{"formula": "monoclinic Cr2Ru3Ir3", "sg": "Pm", "xc": "r²SCAN", "Drude plasma frequency [eV]": 5.31, "Fermi velocity v_F (rms) [×10⁵ m/s]": 4.55, "λ × ρ_0 [×10⁻¹⁶ Ω m²]": 8.73, "ħω_p,min [eV]": 5.23, "largest intraband plasma frequency [eV]": 5.40, "best-axis ρλ [×10⁻¹⁶ Ω m²]": 8.54}
{"formula": "MgPt3O8", "sg": "R-3m", "xc": "r2SCAN+rVV10", "Drude plasma frequency [eV]": 0.62, "Fermi velocity v_F (rms) [×10⁵ m/s]": 1.72, "λ × ρ_0 [×10⁻¹⁶ Ω m²]": 229, "ħω_p,min [eV]": 0.48, "largest intraband plasma frequency [eV]": 0.68, "best-axis ρλ [×10⁻¹⁶ Ω m²]": 191}
{"formula": "cubic NbCoNiZn", "sg": "F-43m", "xc": "r²SCAN", "Drude plasma frequency [eV]": 2.89, "Fermi velocity v_F (rms) [×10⁵ m/s]": 4.86, "λ × ρ_0 [×10⁻¹⁶ Ω m²]": 29.4, "spin polarization P of the electric current [%]": 100}
{"formula": "tetragonal Sc2Ga2Sn", "sg": "P4/mbm", "xc": "r²SCAN", "Drude plasma frequency [eV]": 3.07, "Fermi velocity v_F (rms) [×10⁵ m/s]": 4.45, "λ × ρ_0 [×10⁻¹⁶ Ω m²]": 25.3, "ħω_p,min [eV]": 3.02, "largest intraband plasma frequency [eV]": 3.10, "best-axis ρλ [×10⁻¹⁶ Ω m²]": 22.3}
{"formula": "tetragonal La2Ni4AgP3", "sg": "P-4m2", "xc": "r²SCAN", "Drude plasma frequency [eV]": 3.27, "Fermi velocity v_F (rms) [×10⁵ m/s]": 3.68, "λ × ρ_0 [×10⁻¹⁶ Ω m²]": 18.5, "ħω_p,min [eV]": 1.83, "largest intraband plasma frequency [eV]": 3.79, "best-axis ρλ [×10⁻¹⁶ Ω m²]": 14.0}
{"formula": "rhombohedral La8SiTe4S3", "sg": "R-3m", "xc": "r2SCAN+rVV10", "Drude plasma frequency [eV]": 2.70, "Fermi velocity v_F (rms) [×10⁵ m/s]": 4.28, "λ × ρ_0 [×10⁻¹⁶ Ω m²]": 30.9, "ħω_p,min [eV]": 1.96, "largest intraband plasma frequency [eV]": 3.00, "best-axis ρλ [×10⁻¹⁶ Ω m²]": 25.7}
{"formula": "hexagonal Zr4AuC2Sb", "sg": "P-6m2", "xc": "r²SCAN", "Drude plasma frequency [eV]": 3.61, "Fermi velocity v_F (rms) [×10⁵ m/s]": 3.66, "λ × ρ_0 [×10⁻¹⁶ Ω m²]": 15.3, "ħω_p,min [eV]": 2.69, "largest intraband plasma frequency [eV]": 3.99, "best-axis ρλ [×10⁻¹⁶ Ω m²]": 13.3}
{"formula": "orthorhombic Ca3Y3Si4", "sg": "Amm2", "xc": "r²SCAN", "Drude plasma frequency [eV]": 1.70, "Fermi velocity v_F (rms) [×10⁵ m/s]": 2.42, "λ × ρ_0 [×10⁻¹⁶ Ω m²]": 43.6, "ħω_p,min [eV]": 1.26, "largest intraband plasma frequency [eV]": 2.02, "best-axis ρλ [×10⁻¹⁶ Ω m²]": 32.0}